## YAlTeO6 (P312), (2-1-12) surface
DFT-r2SCAN results
surface energy: 1.49 J/m2

## SbAsSe3(0001) slab (R3m, #160)
r2SCAN+rVV10 results
surface energy: 0.17 J/m2